tetragonal Cu2KBN2 (space group I4/mmm)
functional: PET-OMAD-S (machine-learned potential)
remark: without LO-TO splitting
highest Γ-point phonon frequency: 1611 1/cm